* InZnV4C2 (P-6m2, hexagonal): r²SCAN mean atoms-in-molecules (AIM) charge on V 1.20 e, mean atoms-in-molecules (AIM) charge on Zn -0.57 e, mean atoms-in-molecules (AIM) charge on In -0.52 e, mean atoms-in-molecules (AIM) charge on C -1.84 e
* Ga6Ni6Ca (Immm, orthorhombic): r²SCAN mean atoms-in-molecules (AIM) charge on Ca 1.31 e, mean atoms-in-molecules (AIM) charge on Ni -0.36 e, mean atoms-in-molecules (AIM) charge on Ga 0.15 e
* Bi2S3O12 (C2/c, monoclinic): r²SCAN mean atoms-in-molecules (AIM) charge on Bi 2.25 e, mean atoms-in-molecules (AIM) charge on S 4.11 e, mean atoms-in-molecules (AIM) charge on O -1.40 e
* SiB3 (Imma): r²SCAN mean atoms-in-molecules (AIM) charge on Si 1.09 e, mean atoms-in-molecules (AIM) charge on B -0.36 e
* Au8AgGe2 (C2/m, monoclinic): r²SCAN mean atoms-in-molecules (AIM) charge on Ag 0.30 e, mean atoms-in-molecules (AIM) charge on Au -0.18 e, mean atoms-in-molecules (AIM) charge on Ge 0.55 e
* Sn2AgAs3 (Cc, monoclinic): r2SCAN+rVV10 mean atoms-in-molecules (AIM) charge on Ag 0.10 e, mean atoms-in-molecules (AIM) charge on Sn 0.79 e, mean atoms-in-molecules (AIM) charge on As -0.56 e
* Sr2Mg5Au3 (Cmc21): r²SCAN mean atoms-in-molecules (AIM) charge on Sr 1.31 e, mean atoms-in-molecules (AIM) charge on Mg 1.22 e, mean atoms-in-molecules (AIM) charge on Au -2.91 e
* LaMgCuGa2 (I-4m2): r²SCAN mean atoms-in-molecules (AIM) charge on La 1.45 e, mean atoms-in-molecules (AIM) charge on Mg 1.48 e, mean atoms-in-molecules (AIM) charge on Cu -0.60 e, mean atoms-in-molecules (AIM) charge on Ga -1.17 e
* Na2SnGe2O8H2 (P-1, triclinic): r²SCAN mean atoms-in-molecules (AIM) charge on Na 0.89 e, mean atoms-in-molecules (AIM) charge on Sn 2.63 e, mean atoms-in-molecules (AIM) charge on Ge 2.48 e, mean atoms-in-molecules (AIM) charge on O -1.32 e, mean atoms-in-molecules (AIM) charge on H 0.58 e
* IrCoLa2N (P4/mmm, tetragonal): r²SCAN mean atoms-in-molecules (AIM) charge on La 1.54 e, mean atoms-in-molecules (AIM) charge on Co 0.20 e, mean atoms-in-molecules (AIM) charge on Ir -1.68 e, mean atoms-in-molecules (AIM) charge on N -1.59 e
* C22H34Al2N2 (P-1): r2SCAN+rVV10 mean atoms-in-molecules (AIM) charge on N -1.43 e, mean atoms-in-molecules (AIM) charge on H 0.02 e, mean atoms-in-molecules (AIM) charge on Al 2.39 e, mean atoms-in-molecules (AIM) charge on C -0.12 e
* C2H2AgN3 (P-1): r2SCAN+rVV10 mean atoms-in-molecules (AIM) charge on Ag 0.59 e, mean atoms-in-molecules (AIM) charge on C 1.07 e, mean atoms-in-molecules (AIM) charge on N -0.97 e, mean atoms-in-molecules (AIM) charge on H 0.09 e
* Pt2Ru3Y8 (Cmmm, orthorhombic): r²SCAN mean atoms-in-molecules (AIM) charge on Y 1.47 e, mean atoms-in-molecules (AIM) charge on Ru -2.23 e, mean atoms-in-molecules (AIM) charge on Pt -2.52 e
* Al3AuZr3Si2 (P-62m, hexagonal): r²SCAN mean atoms-in-molecules (AIM) charge on Zr 1.35 e, mean atoms-in-molecules (AIM) charge on Au -3.16 e, mean atoms-in-molecules (AIM) charge on Al 1.37 e, mean atoms-in-molecules (AIM) charge on Si -2.50 e
* WNb2TaSe8 (Imm2, orthorhombic): r2SCAN+rVV10 mean atoms-in-molecules (AIM) charge on Ta 1.66 e, mean atoms-in-molecules (AIM) charge on Nb 1.51 e, mean atoms-in-molecules (AIM) charge on W 1.17 e, mean atoms-in-molecules (AIM) charge on Se -0.73 e
* CrTiSe4 (P2/m): r2SCAN+rVV10 mean atoms-in-molecules (AIM) charge on Cr 1.21 e, mean atoms-in-molecules (AIM) charge on Ti 1.69 e, mean atoms-in-molecules (AIM) charge on Se -0.73 e